[DFT (r2SCAN)] GaSb:Te (F-43m, N_Te = 5.5×10²⁰ cm⁻³, 3.12% of Sb sites), periodically repeated neutral impurity, at the pure host's r2SCAN+rVV10 lattice constants, SOC not included (remark: not checked against measurements): number of free electrons per dopant = 1
[DFT (r2SCAN)] R3m InGaZnO4 with 11.1% of the Zn atoms replaced by Ce (1.4×10²¹ cm⁻³), host crystal with unmixed Ga and Zn layers at its undoped r2SCAN lattice constants, regularly spaced neutral dopants, without spin-orbit effects (remark: not checked against measurements; one dopant per cell can't show mixed charge states): number of free electrons per dopant = 1